Computed values

[r2SCAN] SrPd2S4 in #11: energy above the convex hull = 38 meV atom⁻¹, cohesive energy per atom = 4.06 eV/atom, mass per unit volume = 4.79 g/cm³
[r2SCAN+U] BaGd2NiO5 in #71: constant-volume specific heat capacity at 298 K = 0.322 J g⁻¹ K⁻¹
[r2SCAN+U] knebelite (MnFeSiO4), at 300 K: upper cut-off frequency enclosing 50% of the integrated spectral thermal conductivity κ(ω) = 74 cm^-1, upper cut-off frequency enclosing 90% of the integrated spectral thermal conductivity κ(ω) = 208 cm^-1
[r2SCAN] RuOF3 in #19, at 600 K: median heat-carrier MFP = 11 nm, median velocity of the phonons responsible for heat conduction = 2.4 km/s, median τph (heat carriers) = 4.0 ps
[HSE06 with spin–orbit coupling] LaOSe in Cmce, holes: 900 K Seebeck coefficient when doped to 1e+18 carriers per cubic centimeter = 606 μV K⁻¹, 900 K Seebeck coefficient when doped to 1e+19 carriers per cubic centimeter = 414 μV K⁻¹, 900 K Seebeck coefficient when doped to 1e+20 carriers per cubic centimeter = 216 μV K⁻¹, 900 K Seebeck coefficient when doped to 1e+21 carriers per cubic centimeter = 46 μV K⁻¹
[HSE06] ZnGaAlSe4 in #82: electronic dielectric constant = 6.01, refractive index (RI) = 2.45, n_max − n_min = 0.006, reflectance in the transparent region below the gap = 0.177, optical polarizability = 25.3 Å³ per formula unit
[HSE06] Ga7AlP8 in #216, Ga 2p3/2 core-level photoemission: VBM-referenced binding energy (BE) = 1113.41 eV
[r2SCAN+rVV10] BaSb2S4 in P21/c, at 300 K: lattice thermal conductivity = 0.67 W/m-K, isotopically pure lattice thermal conductivity = 0.67 W/m-K, lattice thermal conductivity at a grain size of 100 nm = 0.58 W/m-K, lattice thermal diffusivity = 0.46 mm²/s, volumetric heat capacity at constant volume = 1.46 MJ/(m³ K), heat-capacity-weighted anharmonic linewidth-to-frequency ratio in percent = 4.2
[r2SCAN] Sr2HfO4 in #138: average on-site harmonic force constant for strontium = 114 N/m, average on-site harmonic force constant for hafnium = 397 N/m, average on-site harmonic force constant for oxygen = 163 N/m
[r2SCAN+rVV10] Lu2CAt2 in #164: mean vibrational frequency = 148 cm^-1, Debye temperature θD from the average phonon frequency = 283 K, max. phononic bandgap width = 97 cm^-1, ZPVE = 27.5 meV atom⁻¹, constant-volume specific heat capacity at 298 K = 0.150 J g⁻¹ K⁻¹
[r2SCAN+rVV10] BaCa2Bi2 in #164: wavenumber shift per unit pressure of the highest-lying mode = 6.9 cm-1/GPa, mode Grüneisen parameter γ of the highest optical phonon = 1.18, minimum mode Grüneisen parameter for frequencies at or above 50 cm-1 = 0.8, bulk modulus of elasticity = 30 GPa
[r2SCAN+rVV10] Na2MnTe2 in Ibam (remark: without LO-TO splitting): highest-frequency Γ mode without LO–TO splitting = 213 cm^-1
[r2SCAN+rVV10] CsEuAsS3 in #14: F_vib(50 K) = 27 meV atom⁻¹, F_vib(100 K) = 21 meV atom⁻¹, F_vib(200 K) = -4 meV atom⁻¹, F_vib(298 K) = -40 meV atom⁻¹, F_vib(600 K) = -193 meV atom⁻¹, F_vib(1000 K) = -456 meV atom⁻¹
[HSE06 with spin–orbit coupling] SrNb8O14 in #55, holes: 600 K Seebeck coefficient when doped to 1e+18 carriers per cubic centimeter = 744 μV K⁻¹, 600 K Seebeck coefficient when doped to 1e+19 carriers per cubic centimeter = 592 μV K⁻¹, 600 K Seebeck coefficient when doped to 1e+20 carriers per cubic centimeter = 394 μV K⁻¹, 600 K Seebeck coefficient when doped to 1e+21 carriers per cubic centimeter = 193 μV K⁻¹
[HSE06 with spin–orbit coupling] SrLaAsTe in #160, holes: 600 K Seebeck coefficient when doped to 1e+18 carriers per cubic centimeter = 523 μV K⁻¹, 600 K Seebeck coefficient when doped to 1e+19 carriers per cubic centimeter = 330 μV K⁻¹, 600 K Seebeck coefficient when doped to 1e+20 carriers per cubic centimeter = 162 μV K⁻¹, 600 K Seebeck coefficient when doped to 1e+21 carriers per cubic centimeter = 62 μV K⁻¹
[r2SCAN] double perovskite Sr2ZnUO6, at 300 K: phonon frequency below which 50% of the heat is carried for a grain size of 100 nm = 73 cm^-1, phonon frequency below which 90% of the heat is carried for a grain size of 100 nm = 490 cm^-1